Relaxed structures from a DFT study of the etch step *Hf + *OH + HCl(g) → *Hf-Cl + H2O(g) (HCl turning OH into H2O; once the site has reacted with 1 HCl) on bare monoclinic HfO2(001)

They can include metastable forms and reference structures, such as a clean host or a free molecule. Learned potentials proposed many of the starting structures, and made any amorphous part.

A slab (Cl2Hf32O63), relaxed in r2SCAN+rVV10 with the first 24 atoms held:
97
Lattice="10.179 0 0 0 10.3684 0 0 0 22.5" pbc="T T F"
O 4.043 3.686 6
O 9.132 3.686 6
O 4.043 8.87 6
O 9.132 8.87 6
O 1.29 1.035 6.263
O 6.38 1.035 6.263
O 1.29 6.219 6.263
O 6.38 6.219 6.263
Hf 2.806 4.949 6.895
Hf 7.896 4.949 6.895
Hf 2.806 10.133 6.895
Hf 7.896 10.133 6.895
Hf 0.106 2.399 7.099
Hf 5.196 2.399 7.099
Hf 0.106 7.583 7.099
Hf 5.196 7.583 7.099
O 1.55 3.67 7.667
O 6.64 3.67 7.667
O 1.55 8.854 7.667
O 6.64 8.854 7.667
O 3.633 1.3 7.998
O 8.723 1.3 7.998
O 3.633 6.484 7.998
O 8.723 6.484 7.998
O 3.927 3.965 8.595
O 9.022 3.969 8.558
O 9.013 9.144 8.59
O 3.928 9.155 8.589
O 0.874 1.594 8.976
O 5.964 1.589 8.979
O 0.875 6.781 8.991
O 5.965 6.773 8.999
Hf 7.572 2.796 9.446
Hf 2.473 2.797 9.471
Hf 2.471 7.989 9.464
Hf 7.552 7.999 9.48
Hf 4.74 0.243 9.818
Hf 9.847 0.225 9.812
Hf 4.749 5.409 9.835
Hf 9.834 5.41 9.811
O 6.3 4.128 10.32
O 1.24 4.175 10.287
O 1.231 9.337 10.3
O 6.304 9.355 10.307
O 3.183 1.281 10.702
O 8.286 1.286 10.697
O 3.188 6.489 10.736
O 8.262 6.476 10.75
O 8.705 3.839 11.083
O 3.613 3.854 11.2
O 3.577 9.019 11.19
O 8.651 9.006 11.193
O 0.499 1.013 11.612
O 5.578 1.06 11.659
O 0.423 6.163 11.677
O 5.534 6.185 11.686
Hf 2.054 4.947 12.105
Hf 7.178 4.93 12.082
Hf 2.054 10.145 12.09
Hf 7.148 10.142 12.095
Hf 9.487 2.446 12.416
Hf 4.451 2.478 12.512
Hf 9.357 7.513 12.517
Hf 4.285 7.551 12.478
O 0.935 3.542 12.943
O 0.689 8.864 12.938
O 5.78 8.881 12.968
O 5.969 3.681 13.072
O 2.91 1.321 13.31
O 8.007 1.275 13.293
O 7.75 6.431 13.409
O 2.714 6.485 13.352
O 8.457 3.888 13.65
O 8.161 9.097 13.843
O 3.206 3.972 13.892
O 3.074 9.13 13.859
O 0.229 1.536 14.254
O 10.135 6.751 14.335
O 5.271 1.661 14.384
O 5.091 6.748 14.395
Hf 1.876 2.558 14.716
Hf 7.054 2.664 14.764
Hf 1.415 8.047 14.786
Hf 6.567 8.075 14.827
Hf 9.168 0.158 14.943
Hf 4.082 0.188 14.972
Hf 8.585 5.508 15.147
Hf 3.643 5.639 15.119
O 0.357 9.359 15.761
O 5.453 9.381 15.77
O 2.743 1.248 15.913
O 7.948 1.285 15.917
O 7.255 4.242 15.877
O 2.532 6.934 15.986
O 7.747 7.052 16.003
Cl 0.534 4.225 16.148
Cl 4.126 4.066 16.85
